Simulation summary

r²SCAN gives an O vacancy with added F near the interface of amorphous SiO2 on amorphous InGaZnO4 (model 2) (2.3 Å into the amorphous InGaZnO4 from interface 1) (remark: one site in one model; the defect moves or rebonds away from this site; an unsure charge correction; a lower structure may be missing; not checked against measurements) an E$_{B}$, positive when bound, relative to interstitial F 7.0 Å deep in amorphous InGaZnO$_{4}$, E$_{F}$ = E$_{VBM}$ of amorphous InGaZnO$_{4}$ of 0.10 eV, an E$_{bind}$ (> 0 if bound) relative to interstitial F 7.0 Å into amorphous InGaZnO$_{4}$, E$_{F}$ at mid-gap (a-InGaZnO$_{4}$) of 0.64 eV and an energy to release F to an interstitial site 7.0 Å into amorphous InGaZnO$_{4}$, Fermi level at the CBM of amorphous InGaZnO$_{4}$ of 0.64 eV.